Computed values

* PtAl4Ge in P4/mmm, (101) surface, 13.8 Å film: DFT-r2SCAN mean distance to the nearest neighbour 2.512 Å, distance between the film's outermost nuclei 11.77 Å, shortest distance between two atoms 2.420 Å